First-principles data

When Zn3GeAs2Se2 in P-4m2 is calculated with r²SCAN+rVV10, the bulk modulus B0 is 70 GPa. We ran r²SCAN+rVV10 on RbSr10SnSb9 in Iba2 and found that its bulk modulus B0 is 34 GPa. When Ba5ZrNb3O13 in I4mm is calculated with r2SCAN, the bulk modulus B0 is 152 GPa. When Li3GeSb3Te7 in P3m1, #156 is calculated with r2SCAN, the bulk modulus B0 is 26 GPa. We ran r²SCAN+U on CuB2O4 in P4_2/mnm, #136 and found that its bulk modulus B0 is 213 GPa. When TiTaB2 in P2_1/m, #11 is calculated with r2SCAN, the bulk modulus B0 is 257 GPa. We ran r2SCAN on ordered Cd0.2Zn0.8O in I-4, #82 and found that its bulk modulus B0 is 140 GPa. When ordered PbHf0.5Ti0.5O3 in P4mm, #99 is calculated with r2SCAN, the bulk modulus B0 is 121 GPa. We ran r2SCAN on Li3Cd in Pm-3m and found that its bulk modulus B0 is 22 GPa. When CaBi2O6 in P-31m, #162 is calculated with r2SCAN, the bulk modulus B0 is 91 GPa. We ran r2SCAN on Ba3BiN6 in Pm-3, #200 and found that its bulk modulus B0 is 24 GPa. When GeW2O6 in C2/c, #15 is calculated with r²SCAN+U, the bulk modulus B0 is 124 GPa. When Na2AuBi in Cmcm, #63 is calculated with r²SCAN+rVV10, the bulk modulus B0 is 28 GPa. When NbP2 in C2/m, #12 is calculated with r2SCAN, the bulk modulus B0 is 160 GPa. When Li2Nb3N4 in R-3m, #166 is calculated with r2SCAN, the bulk modulus B0 is 196 GPa. When BaGd2O4 in Pnma, #62 is calculated with r2SCAN, the bulk modulus B0 is 117 GPa. We ran r2SCAN on Zn2PtO4 in Imma, #74 and found that its bulk modulus B0 is 171 GPa. When Li2NiIr2Zn in Amm2, #38 is calculated with r2SCAN, the bulk modulus B0 is 154 GPa. When Ta2C in Pnnm, #58 is calculated with r2SCAN, the bulk modulus B0 is 274 GPa. When Ni3CuGe2 in P6/mmm, #191 is calculated with PBEsol, the bulk modulus B0 is 157 GPa. We ran r2SCAN on LaMnAsO6 in P312, #149 and found that its bulk modulus B0 is 165 GPa. We ran PBEsol on Sc2VMoC4 in P6_3/mmc, #194 and found that its bulk modulus B0 is 235 GPa. When delafossite CoPtO2 is calculated with r2SCAN, the bulk modulus B0 is 264 GPa. We ran r2SCAN on Lu4HfO8 in Cmc2_1, #36 and found that its bulk modulus B0 is 145 GPa.